Computed values

Si DB with three C nearest neighbours near the interface of SiO2/4H-SiC, polar faces, 0.8 Å into the 4H-SiC from interface 1, the Si face, (0001), of 4H-SiC against SiO2, total charge 0, reaction: Si• + NH3 → Si-NH2 + H | RPBE (remark: one path at one site in one model; an end point may not be fully relaxed; the path dips below its start; not checked against measurements) | ΔEIS vs. DB⁰ + NH3(g) 0.92 eV
SiO2 on (110)-oriented Si, Si dangling bond (backed by three Si, a centre of the Pb family) near the interface, 0.9 Å into the Si from interface 1, total charge 0, reaction: Si• + NH3 → Si-NH2 + H | HSE06 hybrid DFT (remark: one path at one site in one model; the released atom ends up bonded, not free; an end point may not be fully relaxed; the path dips below its start; not checked against measurements) | ΔEIS vs. DB⁰ + NH3(g) 0.45 eV